First-principles data

PBEsol ΔSCF on r2SCAN+rVV10 geometries predicts that a surface Hf atom (bonded to 6 O; 1.7 Å below the adsorbate-free surface's top heavy atom) beside intact adsorbed O3 on amino-functionalized (001) facet of monoclinic-phase HfO2, carrying 3.8 NH2 bridges and 3.8 OH bridges per nm² (surface coverage 0.95 nm⁻²) (remark: its lab check passed, but had no case like this; the surface is metastable, as it has a lower form; its calibration, in a metal, may not carry over; at best metastable, as a reacted form is lower; a bond of the surface opens; less sure for a transition metal in a compound) has a Hf 4f7/2 core ionization energy (relative to the vacuum level of the surface with no adsorbate, calibrated using one experimental peak) of 20.42 eV.